First-principles data

Cd7ZnS7Te (space group R3m)
functional: SG4
calculated occupied-unoccupied gap: 0.000 eV

monoclinic Ga$_4$CdO$_7$ (space group C2/c), Hg-on-Ga substitution (Hg$_{Ga}$) (site 2 of 2), 1 in 8
functional: r2SCAN
net spin magnetisation per cell: 1 Bohr magnetons
max. atomic spin moment m$_s$: 0.483 Bohr magnetons

rhombohedral Ga$_3$In$_2$AlPAs$_5$ (space group R3)
functional: r²SCANh
remark: doubtful: it includes the strain energy of another functional's geometry
energy of mixing ΔE$_{mix}$ (reference states: In$_3$Ga$_3$PAs$_5$ and Al$_3$Ga$_3$PAs$_5$, both in space group R3): -0.662 meV/atom

IrIn3 (space group P42/mnm), Ge substituting for In (8-fold site), 1 in 24
functional: BEEF-vdW
D(E) averaged from about 0.4 eV below to about 0.4 eV above E$_F$: 0.351 states/eV per atom

hexagonal In$_3$NiPt$_2$La$_3$ (space group P-62m), (10-10) facet, 19.7 Å film
functional: HSE06
remark: doubtful: it includes the strain energy of another functional's geometry
surface formation energy: 1.17 J/m²

ZrIrP (space group P31m), Fe substituting for Ir, 1 in 9
functional: HSEsol
D(E) averaged from about 0.4 eV below to about 0.4 eV above E$_F$: 0.335 states/eV per atom
electron spin polarization in an energy window around E$_F$: 1.94 %
net spin magnetisation per cell: 3.619 Bohr magnetons
max. atomic spin moment m$_s$: 2.720 Bohr magnetons

Nb3Co8Al (space group P3m1), neutral Nb-on-Co antisite (site 1 of 4), 36-atom cell
functional: r2SCAN
D(E) averaged from about 0.4 eV below to about 0.4 eV above E$_F$: 1.024 states/eV per atom
electron spin polarization in an energy window around E$_F$: -30.38 %
net spin magnetisation per cell: 36.72 Bohr magnetons
max. atomic spin moment m$_s$: 1.753 Bohr magnetons

monoclinic K$_2$HOBr (space group P2$_1$/m), (010) facet, 6.3 Å film
functional: HSE06
slab thickness between the outermost nuclei: 5.313 Å
minimum distance between any two atoms: 0.956 Å